Calculated properties

MnZn [Pm-3m] was studied in PBEsol, where its DOS near EF (about ±0.4 eV) equals 0.582 states/eV per atom, its spin polarization P close to the Fermi level equals -41.35 % and its largest local spin magnetic moment μ_spin equals 2.765 μB. Experimentally, Mn0.50Zn0.50 (alloy, β1, CsCl type, Pm-3m) has an ordered moment of 3.4 μB (for Mn, canted, total Mn moment, neutron diffraction).